First-principles data

DFT-r2SCAN predicts that a neutral native O interstitial in GeO<sub>8</sub>Ti<sub>3</sub> (space group P-4m2, no. 115) (48-atom simulation cell) has a maximum host-atom displacement of 0.712 Å.
DFT-r2SCAN gives the (100) surface of NaCaClBr2 (space group Cmcm) (6.2 Å film) a calculated smallest valence-to-conduction band gap at the same k-point of 4.390 eV.
DFT-r2SCAN predicts that a neutral Al vacancy (8-fold site) in Rh4CuAl3 (space group R-3m) (32-atom cell, from the pure elements) (remark: doubtful: two programs disagree under PBEsol) has a formation energy of 4.0 eV.
MS1 predicts that Mg4Zn2Cd2TeSSe6 (space group Cm) has a calculated band gap of 1.6 eV.
DFT-r2SCAN predicts that a (110)-oriented surface of In<sub>2</sub>N<sub>5</sub>Sc<sub>2</sub>Y (space group I4/mmm, no. 139) (9.3 Å slab) has a surface energy σ of 1.0 J/m2.
DFT (LDA) predicts that a neutral S-on-Te antisite (site 2 of 5) in Mo<sub>3</sub>S<sub>3</sub>Te<sub>5</sub>W (space group Pm, no. 6) (supercell size: 24 atoms, reference: pure elements) (remark: doubtful: it includes the strain energy of another functional's geometry) has a formation energy of -0.8 eV.
DFT-r2SCAN predicts that a P substitutional on N (next to 3 Cr and 3 Ti) in CrN<sub>4</sub>Ti<sub>2</sub>Zr (space group R3m, no. 160) (sublattice concentration 1/16) has a density of states within about 0.4 eV of the Fermi energy of 0.327 states/eV per atom, a spin polarisation of the electronic states near the Fermi level of -7.62 %, a net spin magnetic moment per cell of 9.548 μ_B and a largest atomic spin magnetic moment of 2.493 μ_B.
DFT (LDA) gives a Cu substitutional on Te in hexagonal GaTe (space group P6<sub>3</sub>/mmc, no. 194) (sublattice concentration 1/16) (remark: doubtful: it includes the strain energy of another functional's geometry) a substitution energy of 2.7 eV.